{"formula": "gas-phase ion-pair formation e⁻ + Zr(NCO)(OMe)3 → Zr(OMe)3⁺ + NCO⁻ + e⁻", "xc": "ωB97M-V//ωB97X-D3(BJ)", "remark": "not checked against measurements", "thermodynamic threshold energy at 0 K [eV]": 7.62}
{"formula": "zincblende gallium monoarsenide", "sg": "F4̄3m, cubic", "case": "Pdᵢ center, optimal growth conditions for doping, Pd at -0.62 eV on a chemical-potential scale where the pure element is 0", "xc": "r²SCAN with HSE06 band edges", "remark": "a lower state may be missing; not checked against measurements", "formation energy E_f of the defect with charge 0 for a Fermi level at the top of the valence band [eV]": 1.95, "formation energy with the Fermi level at midgap [eV]": 1.95}
{"formula": "CaF₂ (calcium difluoride)", "sg": "Fm3̄m, cubic", "case": "O–vacancy pair moving on the F sublattice, path: the lowest for long-range travel, charge 0", "xc": "DFT-PBEsol", "remark": "not checked against measurements", "lowest eigenvalue of the saddle-point elastic dipole tensor relative to the orientation-averaged ground state (positive for lattice expansion) [eV]": -4.2, "second-largest eigenvalue of the migration dipole tensor P_sad − ⟨Pgs⟩, ground state averaged over its orientations, positive sign for dilation [eV]": 1.0, "highest principal value of the activation elastic dipole tensor (saddle point minus orientation-averaged ground state, positive for expansion) [eV]": 4.4}
{"formula": "Mo (molybdenum)", "sg": "Im3̄m, cubic", "case": "freestanding 0.73 nm (111) film, 8-atomic-layer slab, ordered F adsorption on the top side at a coverage of 5.8 × 10¹⁴ atoms/cm²", "xc": "DFT (r2SCAN)", "F height above the topmost atom of the film [angstrom]": 1.27, "smallest F adatom–Mo nearest-neighbour separation [angstrom]": 2.10}
{"formula": "tetragonal P42/nmc HfO₂", "case": "polar-phase (101) in-plane lattice, ε∥ = 0%, this phase in its lowest-energy epitaxial orientation", "xc": "DFT (r2SCAN)", "remark": "not checked against measurements", "calculated bandgap energy [eV]": 5.26}
{"formula": "the Σ21 (4-21)[11-2] symmetric tilt grain boundary in rock-salt TiC", "xc": "RPBE", "remark": "not checked against measurements", "separation energy [J/m2]": 2.71}
{"formula": "monoclinic gallium sesquioxide", "case": "P_O center, charge +2, spin 1/2, on the O site with 3 Ga at a mean 1.91 Å, about C1 symmetry, nucleus: O with 1 P at 1.64 Å and 2 Ga at 1.95 to 2.23 Å, 1.64 Å from the atom with the most spin", "xc": "r²SCAN on HSE06 geometries", "remark": "this charge is never the stable one", "CQ(¹⁷O) [MHz]": -5.84, "site spin magnetisation (Voronoi-cell integration) [electrons]": 0.092}
{"formula": "the reaction CHCHCH* → C2H2* + CH* on Ni(111)", "xc": "harmonic transition-state theory on rev-vdW-DF2", "remark": "this method missed its lab check on barriers; the saddle has no imaginary mode on a rigid slab; the barrier may be too low, as DFT didn't follow the whole path", "log10 of the forward rate constant in s⁻¹ at 200 °C": 5.3, "log10 of the forward rate constant in s⁻¹ at 300 °C": 6.6, "log10 of the forward rate constant in s⁻¹ at 400 °C": 7.6, "log10 of the reverse rate constant in s⁻¹ at 300 °C, per site at unit coverages": 3.7}
{"formula": "elementary step Al(CH₃CH(CH₂)CH₃)3* + NiCl₂* → Al(CH₃CH(CH₂)CH₃)3Cl* + NiCl* on NiAl(110) with mixed Al/Ni termination", "xc": "rev-vdW-DF2", "remark": "this method puts whole depositions too far uphill", "reaction energy with each species adsorbed separately [eV]": 0.20}
{"formula": "CoB (cobalt monoboride)", "sg": "Pnma, orthorhombic", "case": "crystal structure from r²SCAN, cell edges b, c, a in order of increasing length", "xc": "LAK", "remark": "it has a gap, or nearly one, in some functional, so may be no metal", "(ρ₀λ)_a, constant mean free path [×10⁻¹⁶ Ω m²]": 128, "product of bulk resistivity and electron mean free path for current along b, with constant mean free path [×10⁻¹⁶ Ω m²]": 131, "product of bulk resistivity and electron mean free path for current along c, with constant mean free path [×10⁻¹⁶ Ω m²]": 139, "product of bulk resistivity and electron mean free path ρ0λ (constant λ, conductivity averaged over directions) [×10⁻¹⁶ Ω m²]": 133}
{"formula": "amorphous Si₃N₄ with F and NH surface densities of 4.3 and 4.3 nm⁻², respectively", "case": "reaction F* + HfCl4 → Cl* + HfFCl3, 1.16 nm² supercell, gas pressure 10 Pa", "xc": "transition-state theory on r²SCAN+rVV10", "remark": "this method missed its lab check on sticking probabilities; its edge-sharing tetrahedra may be unusually reactive; one patch of a glass that a learned potential made; the slab has a lower form", "log10 of the first-order pre-exponential factor for reaction of the adsorbed species in s⁻¹ at 250 °C": 12.0, "log10 k_fwd (k_fwd in s⁻¹, adsorbed reactant) at 250 °C": 1.3}
{"formula": "a free-standing (101) film of 5 cation layers cut from tetragonal (P42/nmc) Hf0.5Zr0.5O2", "case": "indexed on a 3.6 × 3.6 × 5.2 Å cell, Hf and Zr in alternate planes, with 1 × (O replaced by 2 Cl) on each face per 45 Å² cell", "xc": "one-shot HSE06 on r²SCAN+rVV10 orbitals and geometries", "remark": "this method missed its lab check; the k-mesh can miss a band edge", "ionization energy (IE) from the bulk VBM to the mean vacuum level of the two faces [eV]": 9.43}